Computed values

Pd<sub>3</sub>RuTe<sub>6</sub> (Cm, #8) | DFT (LDA) | density of electronic states g(E) within roughly 0.2 eV on either side of the Fermi level: 0.567 states/eV per atom
Nb2ZrSeTe5 (P3m1), +2.4% biaxial strain in the (0001) plane, other dimensions held | MGGAC | density of electronic states g(E) within roughly 0.2 eV on either side of the Fermi level: 0.651 states/eV per atom
Ga<sub>4</sub>AlN<sub>2</sub>As<sub>3</sub> (R3m, #160), +2% uniaxial strain along [1-100] | mBEEF | density of electronic states g(E) within roughly 0.2 eV on either side of the Fermi level: 0.060 states/eV per atom
TiNi<sub>6</sub>Ga (P4/mmm, #123), +1.8% shear strain between [100] and [001] | DFT (LDA) | density of electronic states g(E) within roughly 0.2 eV on either side of the Fermi level: 0.792 states/eV per atom